Q: What does r2SCAN give for Pd3Pt4Zn [C2/m]?
A: The mean atomic volume is 15 A^3/atom.

Task: estimate the r2SCAN result for triclinic Ac2SiO4(CO3) [P-1].
Answer: mean atomic volume 14 A^3/atom

Q: What does r2SCAN give for Mg3MnCo2 [Fd-3m]?
A: The mean atomic volume is 16 A^3/atom.

Q: What does r2SCAN give for Li3Tb2ErSe6 [C2/m]?
A: The mean atomic volume is 23 A^3/atom.

Q: What does r2SCAN give for Rh2Pt4Cu3 [C2/m]?
A: The mean atomic volume is 14 A^3/atom.

Task: estimate the r2SCAN result for CuSn(BO3)2 [P-1].
Answer: mean atomic volume 10 A^3/atom

Q: What does r2SCAN give for cubic TiVMoIr [F-43m]?
A: The mean atomic volume is 14 A^3/atom.

Q: What does r2SCAN give for TiRhPtAu [I-4m2]?
A: The mean atomic volume is 15 A^3/atom.

Task: estimate the r²SCAN+rVV10 result for rhombohedral Pd3VTe4 [R3m].
Answer: mean atomic volume 26 A^3/atom

Task: estimate the r2SCAN result for monoclinic Li2PbSiSeS3 [Cm].
Answer: mean atomic volume 21 A^3/atom

Q: What does r2SCAN give for orthorhombic Y2MgCo2 [Cmmm]?
A: The mean atomic volume is 22 A^3/atom.

Q: What does r2SCAN give for monoclinic silver tetracyanoaurate(III) [P2/c]?
A: The mean atomic volume is 20 A^3/atom.